{"formula": "C2H5Cl3O", "sg": "Pca2_1, #29", "xc": "r2SCAN+rVV10", "shear modulus [GPa]": 3.7, "Young's modulus [GPa]": 9.8, "Poisson ratio": 0.31, "density [g/cm³]": 1.68, "hydrostatic bulk modulus [GPa]": 8.8, "universal anisotropy index": 2.4}
{"formula": "Sr2BiF2", "sg": "I4/mmm", "xc": "r2SCAN meta-GGA", "shear modulus [GPa]": 23.0, "Young's modulus [GPa]": 59.3, "Poisson ratio": 0.29, "density [g/cm³]": 5.89, "hydrostatic bulk modulus [GPa]": 46.4, "universal anisotropy index": 0.18}
{"formula": "Y4SiSbTe2", "sg": "P2/m, #10", "xc": "r2SCAN+rVV10", "shear modulus [GPa]": 42.0, "Young's modulus [GPa]": 104, "Poisson ratio": 0.24, "density [g/cm³]": 5.57, "hydrostatic bulk modulus [GPa]": 66.2, "universal anisotropy index": 0.86}
{"formula": "MgCdSe2", "sg": "P-4m2", "xc": "r2SCAN+rVV10", "shear modulus [GPa]": 15.6, "Young's modulus [GPa]": 42.7, "Poisson ratio": 0.36, "density [g/cm³]": 4.50, "hydrostatic bulk modulus [GPa]": 52.2, "universal anisotropy index": 1.3}
{"formula": "HfCu2Zn", "sg": "P6_3/mmc, #194", "xc": "r2SCAN meta-GGA", "shear modulus [GPa]": 62.1, "Young's modulus [GPa]": 163, "Poisson ratio": 0.31, "density [g/cm³]": 10.4, "hydrostatic bulk modulus [GPa]": 143, "universal anisotropy index": 0.16}
{"formula": "Ni3Pt2Sn4", "sg": "P3m1, #156", "xc": "r2SCAN meta-GGA", "shear modulus [GPa]": 56.3, "Young's modulus [GPa]": 149, "Poisson ratio": 0.32, "density [g/cm³]": 11, "hydrostatic bulk modulus [GPa]": 140, "universal anisotropy index": 0.35}
{"formula": "Zr10Sn3Sb3", "sg": "P-62m, #189", "xc": "r2SCAN meta-GGA", "shear modulus [GPa]": 31.8, "Young's modulus [GPa]": 86.8, "Poisson ratio": 0.37, "density [g/cm³]": 7.49, "hydrostatic bulk modulus [GPa]": 108, "universal anisotropy index": 1.8}
{"formula": "IrPS", "sg": "Pca21", "xc": "r2SCAN meta-GGA", "shear modulus [GPa]": 137, "Young's modulus [GPa]": 335, "Poisson ratio": 0.22, "density [g/cm³]": 9.30, "hydrostatic bulk modulus [GPa]": 201, "universal anisotropy index": 0.34, "experiment": "IrPS (pyrite type): density = 9.4 g/cm³ (298 K, X-ray density)"}
{"formula": "BaCuZn2F8", "sg": "P-1, #2", "xc": "r2SCAN meta-GGA", "shear modulus [GPa]": 19.5, "Young's modulus [GPa]": 50.8, "Poisson ratio": 0.30, "density [g/cm³]": 4.60, "hydrostatic bulk modulus [GPa]": 38.2, "universal anisotropy index": 1.4}
{"formula": "BaC8", "sg": "P6/mmm, #191", "xc": "r2SCAN meta-GGA", "shear modulus [GPa]": 87.7, "Young's modulus [GPa]": 218, "Poisson ratio": 0.24, "density [g/cm³]": 3.44, "hydrostatic bulk modulus [GPa]": 95.6, "universal anisotropy index": 24}
{"formula": "Pd5Au2Te", "sg": "I4/mmm, #139", "xc": "r2SCAN meta-GGA", "shear modulus [GPa]": 27.8, "Young's modulus [GPa]": 78.7, "Poisson ratio": 0.42, "density [g/cm³]": 13.4, "hydrostatic bulk modulus [GPa]": 158, "universal anisotropy index": 2.5}
{"formula": "Tb5CuBi3", "sg": "P-62m", "xc": "r2SCAN+rVV10", "shear modulus [GPa]": 30.4, "Young's modulus [GPa]": 79.5, "Poisson ratio": 0.31, "density [g/cm³]": 10.4, "hydrostatic bulk modulus [GPa]": 68.5, "universal anisotropy index": 0.24}